Simulation summary

Compound  Symmetry  System  Theory  Remark  Result
GaB  P1  -  r2SCAN  -  formation energy from the elements 0.07 eV per atom
Mn2RuSn  Pmmn  -  r2SCAN  -  density 8.74 g cm⁻³; signed distance to the hull of all other phases (positive above) 126 meV/atom; cohesive energy 4.07 eV per atom; DOS at E_F 0.70 per eV per atom
Ni4Si7C  P-43m  -  r2SCAN  -  formation energy from the elements -0.01 eV per atom
MgCoC (magnesium cobalt carbide)  No. 143  -  r2SCAN  the magnetic order is undecided  maximum on-site magnetic moment 1.94 Bohr magnetons; saturation magnetization 0.46 T; abs((N_↑ − N_↓)/(N_↑ + N_↓)) at E_F 50 %; E(lowest non-FM order) − E(FM) 0.0 meV per magnetic atom
NbCo3P2 (niobium cobalt phosphide)  No. 31  -  r²SCAN+rVV10  -  volume 11.6 Å3/atom
Ti3BO  Pnma  (010) surface  PBEsol  -  surface energy 2.45 J/m2
Hf2Mn3Ge  R-3m  -  r2SCAN  -  maximum on-site magnetic moment 3.01 Bohr magnetons; saturation magnetization 0.20 T; abs((N_↑ − N_↓)/(N_↑ + N_↓)) at E_F 18 %; E(lowest non-FM order) − E(FM) -61 meV per magnetic atom
AsBF6  No. 14  -  r²SCAN+rVV10  -  volume 13.7 Å3/atom